First-principles data

Sc5SeS5 (space group P-1), Hf substituting for Sc (site 2 of 3), 1 in 15 | BEEF-vdW | electronic density of states near the Fermi level (within about 0.4 eV) 0.412 states/eV per atom